Calculations on Ba2CoAgN in P4/mmm with DFT-HSE06 yield a ΔE_f of -0.2 eV per atom.
Calculations on Bi2FeAlO6 in P4/mmm with PBEsol+SOC yield a mean density of states in a window of roughly ±0.2 eV centred on E_F of 0.562 states/eV per atom, a maximum spin magnetic moment on a single atom of 2.193 μ_B and a largest single-atom μ_orb (magnitude) of 0.020 μ_B.